DFT results

r2SCAN predicts that Sc8Ge3Te4Se (R-3m) has an average imaginary part of the interband relative permittivity (800–2500 nm) of 7.2.

r2SCAN gives VFe4Co (P4/mmm) an average imaginary part of the interband relative permittivity (800–2500 nm) of 42.

r2SCAN predicts that ZrCuSn (Pnma) has an average imaginary part of the interband relative permittivity (800–2500 nm) of 25.

r²SCAN+rVV10 gives Ca5Ag2N2 (C2/m) an average imaginary part of the interband relative permittivity (800–2500 nm) of 13.

r2SCAN gives La2Ir4ZnSi3 (P-4m2) an average imaginary part of the interband relative permittivity (800–2500 nm) of 27.

r2SCAN predicts that Hf2NiAl8 (P4/mmm) has an average imaginary part of the interband relative permittivity (800–2500 nm) of 42.

r2SCAN predicts that Ti3TaAl2C2 (P3m1) has an average imaginary part of the interband relative permittivity (800–2500 nm) of 28.

r2SCAN predicts that Sc2IrGa3 (Fmmm) has an average imaginary part of the interband relative permittivity (800–2500 nm) of 29.

r2SCAN gives CaZr2Zn3 (P4/mmm) an average imaginary part of the interband relative permittivity (800–2500 nm) of 30.

r2SCAN predicts that Sc5Sn2Si2 (Cmce) has an average imaginary part of the interband relative permittivity (800–2500 nm) of 32.

r2SCAN gives YRuB2 (Pnma) an average imaginary part of the interband relative permittivity (800–2500 nm) of 22.

r2SCAN predicts that TaRuIrPt (Pmmm) has an average imaginary part of the interband relative permittivity (800–2500 nm) of 24.